Computed values

r2SCAN-L gives Sc4Sb3Se (Pmm2) a formation energy per atom of -1.22 eV atom⁻¹.